Simulation summary

PdTeO3 (P21/m, No. 11) by DFT (LDA) => mean electron mass 0.72 m_e
cesium thallium chloride (Cs2TlCl5) (I4mm, No. 107), -1.5% uniaxial deformation along [110] by LAK => mean electron mass 0.63 m_e
ordered Ga0.5Al0.5P (P3m1, No. 156), +2% isotropic strain within the (0001) plane by DFT (PBEsol) => mean electron mass 0.15 m_e
Cs2GeCl5Br (I4mm, No. 107) by hybrid DFT (HSE06) => mean electron mass 0.65 m_e
Ca6W2N6O (R-3, No. 148), at a pressure of 3 GPa by DFT (r2SCAN) => mean electron mass 1.75 m_e
CsMg4Bi3 intermetallic (P4/mmm, No. 123) by DFT (r2SCAN) => mean electron mass 0.35 m_e
Be2Cd3SSe4 (I-4m2, No. 119), -3% isotropic strain within the (001) plane by mBJ => mean electron mass 0.23 m_e
ZnSc4As4S (R3m, No. 160), -0.5% uniaxial deformation along [11-20] by DFT (PBEsol) (remark: doubtful) => mean electron mass 3.13 m_e
C6Cl6 (P21/c, No. 14), +0.5% isotropic strain within the (100) plane by rVV10 => mean electron mass 0.72 m_e
CdBe2S3 (Cc), on the lattice of MgBe2S3 by DFT (PBEsol) => mean electron mass 0.42 m_e
indium sulfide (InS) (Pnnm, No. 58), +1.5% uniaxial deformation along [001] by hybrid DFT (HSE06) => mean electron mass 0.47 m_e; vs lab value: unstrained InS (orthorhombic, Pnnm): electron mass 0.4 m_e
ZrTeBrI (R3m, No. 160) by HISS => mean electron mass 1.70 m_e
Ba4Zr3TiO12 (P4/mmm), at 8 GPa by DFT (PBEsol) => mean electron mass 0.67 m_e
β-Y2NCl3, -1.2% uniaxial deformation along [010] by DFT (r2SCAN) => mean electron mass 1.41 m_e
C10H2F4O2Se (P-1) by GAM => mean electron mass 1.04 m_e
manganese tin fluoride (MnSnF6) (P-1, No. 2) by HSEsol => mean electron mass 0.59 m_e
magnesium lead zinc sulfide (Mg3PbZn2S6) (P1, No. 1), using the Mg3HgZn2S6 cell parameters by DFT (PBEsol) (remark: doubtful) => mean electron mass 0.55 m_e
Mg2Zn3S2Se3 (Imm2), -1% biaxial strain in the (010) plane by DFT (r2SCAN) => mean electron mass 0.19 m_e
C4H4Cl2HgN2O (P21/c, No. 14), at a pressure of 1.5 GPa by rVV10 => mean electron mass 1.71 m_e
C30H18 (C2/c, No. 15), at a pressure of 8 GPa by rVV10 => mean electron mass 0.73 m_e
BiBr3 (R-3) by DFT (LDA) => mean electron mass 0.61 m_e
C4H9N7 (P21/m, No. 11), at a pressure of 2 GPa by HSE06+D3(BJ) => mean electron mass 1.70 m_e
Ba3Be3As2PH3 (R3), +0.8% biaxial strain in the (10-10) plane by DFT (r2SCAN) (remark: doubtful) => mean electron mass 0.80 m_e
SiO2 (P6322, No. 182), -0.8% uniaxial deformation along [0001] by DFT (r2SCAN) => mean electron mass 0.57 m_e; vs lab value: SiO2 (amorphous): electron mass 0.5 m_e (film, tunnelling effective mass, thermally grown thin oxide, Fowler-Nordheim tunnelling)
BrI (Cmcm, No. 63), -3% (001) biaxial strain, out-of-plane dimension fixed by DFT (LDA) => mean electron mass 0.77 m_e
InGaAlP3 (P3m1) by SCAN => mean electron mass 0.14 m_e
cadmium magnesium zinc sulfide (CdMg2ZnS4) (P3m1, No. 156) by AM05 => mean electron mass 0.21 m_e
Cs4KCuO2Te (P4/mmm) by DFT (PBEsol) => mean electron mass 0.41 m_e
HgTl2PbBr4 (C2/m), -1% biaxial strain in the (100) plane by MVS => mean electron mass 0.34 m_e
Ag3SO4F (P-43m, No. 215), -3.6% (001) biaxial strain, out-of-plane dimension fixed by DFT (PBEsol) => mean electron mass 0.41 m_e
N3Cl (Cmc21) by r2SCAN+D3(BJ) => mean electron mass 1.56 m_e
scandium gallium tungsten oxide (Sc3Ga3WO12) (R3, No. 146) by DFT (r2SCAN) (remark: doubtful) => mean electron mass 3.44 m_e